Calculations on an O atom (bonded to 1 In, 1 Ga and 1 Zn; 3.79 Å from the defect) at an O vacancy holding one H (charge -1; as H on metal; the missing O was bonded to 2 In and 2 Zn; nearest metals Zn at 2.1 Å, In at 2.2 Å, In at 2.3 Å, Zn at 2.3 Å and Ga at 3.4 Å) in low-density amorphous InGaZnO$_4$ (5.24 g/cm³) with DFT-r2SCAN (remark: not checked against measurements; a learned potential made the glass; it may ionize in a larger cell; metals trap two of the electrons, and in HSE06 such forms are almost never as stable as charge +1; without the cell's charged background, about 0.2 eV higher per unit of positive charge; with the core hole its sign may differ) yield an initial-state O 1s binding-energy shift (relative to its element's mean in the defect-free film) of -0.10 eV and an initial-state O 1s binding-energy shift (relative to the same atom without the defect) of -0.14 eV.